Computed values

formula; space group; system; theory; result
orthorhombic Mo6Ta5Hf; Immm, #71; neutral O in an interstitial position (O_i), relative to the pure elements, supercell of 24 atoms; DFT (PBEsol); E_f -2.84 eV
monoclinic MoZnF6; C2/m, #12; free-standing 2D crystal, 1-layer; rVV10; formation energy -2.39 eV per atom